orthorhombic ordered Hg$_{0.25}$Zn$_{0.75}$Te (Pmn2$_1$), tellurium vacancy, at (0, 0.16, 0.39), Wyckoff 2a
functional: DD-RSH-CAM
transition level ε(0/2+) measured from the VBM: 0.47 eV
transition level ε(0/2+) measured down from the CBM: 1.58 eV
transition level ε(2-/0) measured from the VBM: 1.66 eV
transition level ε(2-/0) measured down from the CBM: 0.38 eV

orthorhombic In$_2$GeS$_4$ (Pnma), gallium at the germanium position
functional: HSE06 hybrid DFT
transition level ε(0/+) measured from the VBM: 0.79 eV
donor ionization energy (0/+): 0.50 eV
acceptor ionization energy (-/0): 0.83 eV
transition level ε(-/0) measured down from the CBM: 0.47 eV

corundum (alumina), aluminum vacancy
functional: PBE0
remark: v_Al can rearrange into a lower defect
acceptor ionization energy (-/0): 1.90 eV
transition level ε(2-/-) measured from the VBM: 2.03 eV
transition level ε(3-/2-) measured from the VBM: 2.27 eV

hexagonal yttrium oxysulfide (P$\bar{3}$m1), sulfur self-interstitial
functional: DD-RSH-CAM
remark: further charges may be stable
transition level ε(2-/0) measured from the VBM: 3.06 eV
transition level ε(2-/0) measured down from the CBM: 1.82 eV

rutile MgF2 (P42/mnm), interstitial F
functional: HSE06 hybrid DFT
transition level ε(0/+) measured from the VBM: 0.46 eV
donor ionization energy (0/+): 9.01 eV
acceptor ionization energy (-/0): 3.05 eV
transition level ε(-/0) measured down from the CBM: 6.43 eV

NaCl-type strontium selenide, selenium self-interstitial
functional: HSE06 hybrid DFT
transition level ε(+/2+) measured from the VBM: 0.24 eV
transition level ε(+/2+) measured down from the CBM: 2.82 eV
transition level ε(0/+) measured from the VBM: 0.28 eV
donor ionization energy (0/+): 2.79 eV
transition level ε(2-/0) measured from the VBM: 3.02 eV
transition level ε(2-/0) measured down from the CBM: 0.04 eV

orthorhombic AlZn$_2$O$_2$N (Cmc2$_1$), silicon at the aluminum position
functional: HSE06 hybrid DFT
transition level ε(0/+) measured from the VBM: 3.26 eV
donor ionization energy (0/+): 0.05 eV

alpha-tin monoxide, carbon at the oxygen position
functional: r2SCAN+rVV10 with HSE06 band edges
remark: further charges may be stable
transition level ε(2-/-) measured from the VBM: 0.20 eV
transition level ε(2-/-) measured down from the CBM: 0.08 eV

SbPS4 (P-1), Cl on S's site, site 2i at 0.24 0.63 0.66
functional: r2SCAN+rVV10 with HSE06 band edges
transition level ε(-/+) measured from the VBM: 1.43 eV
transition level ε(-/+) measured down from the CBM: 1.31 eV

Tb3Cu3Sb4 (I-43d), Mg on Cu's site
functional: HSE06 hybrid DFT
remark: further charges may be stable; 4f levels left out
transition level ε(0/+) measured from the VBM: 0.58 eV
donor ionization energy (0/+): 0.00 eV

Ca2Al2Hf2O9 (Pbcn), Ca vacancy
functional: r2SCAN with HSE06 band edges
transition level ε(2-/-) measured from the VBM: 1.95 eV
transition level ε(2-/-) measured down from the CBM: 4.90 eV

monoclinic W$_2$BaTeO$_9$ (P2$_1$), tellurium-on-barium antisite defect
functional: DD-RSH-CAM
transition level ε(2+/4+) measured from the VBM: 1.57 eV
transition level ε(2+/4+) measured down from the CBM: 4.20 eV
transition level ε(+/2+) measured from the VBM: 3.18 eV
transition level ε(+/2+) measured down from the CBM: 2.59 eV
transition level ε(0/+) measured from the VBM: 4.16 eV
donor ionization energy (0/+): 1.61 eV

orthorhombic cesium lithium sulfate (CsLiSO$_4$) (Pnma), lithium self-interstitial
functional: DD-RSH-CAM
remark: further charges may be stable; The perfect crystal gains by a distortion that a defect or a carrier set off in another calculation, so it is probably unstable at 0 K, and these numbers are for the undistorted form
transition level ε(0/+) measured from the VBM: 9.02 eV
donor ionization energy (0/+): 1.20 eV

rhombohedral indium(III) bromide (InBr$_3$) (R$\bar{3}$), zirconium at the indium position
functional: HSE06 hybrid DFT
transition level ε(0/+) measured from the VBM: 3.02 eV
donor ionization energy (0/+): 0.78 eV
acceptor ionization energy (-/0): 3.49 eV
transition level ε(-/0) measured down from the CBM: 0.31 eV

orthorhombic CdMg$_2$SeS$_2$ (Cmc2$_1$), selenium vacancy
functional: DD-RSH-CAM
transition level ε(0/2+) measured from the VBM: 2.40 eV
transition level ε(0/2+) measured down from the CBM: 1.88 eV

monoclinic strontium selenite (SrSeO$_3$) (P2$_1$/m), lithium at the strontium position
functional: r2SCAN with HSE06 band edges
remark: further charges may be stable
acceptor ionization energy (-/0): 1.28 eV
transition level ε(-/0) measured down from the CBM: 3.87 eV